Simulation summary

r²SCAN predicts that CaB3C4N in Pmm2 has an ion-clamped dielectric constant (r²SCAN) of 6.73.

r²SCAN gives monoclinic O5 Pb2 Te1 in C2/c, #15 an ion-clamped dielectric constant (r²SCAN) of 5.32.

r²SCAN predicts that rhombohedral Au3 Bi2 K3 in R-3m, #166 has an ion-clamped dielectric constant (r²SCAN) of 11.96.

r²SCAN gives orthorhombic La1 Nb1 O6 Ti1 in Pna21, #33 an ion-clamped dielectric constant (r²SCAN) of 5.40.

r²SCAN gives rhombohedral Li1 O3 Sb1 in R3c, #161 an ion-clamped dielectric constant (r²SCAN) of 3.92.

r²SCAN predicts that BeGa2O4 in Fd-3m has an ion-clamped dielectric constant (r²SCAN) of 3.57.

r²SCAN predicts that orthorhombic As1 Ca1 Na1 in Pnma, #62 has an ion-clamped dielectric constant (r²SCAN) of 6.51.

r²SCAN predicts that double perovskite Sr2MgWO6 in I4/m, #87 has an ion-clamped dielectric constant (r²SCAN) of 4.05.